Computed values

compound & space group & method & surface energy [J/m2] \\
\hline
InCu$_{4}$Lu(110) slab & F$\bar{4}$3m, #216 & r2SCAN meta-GGA & 1.6 \\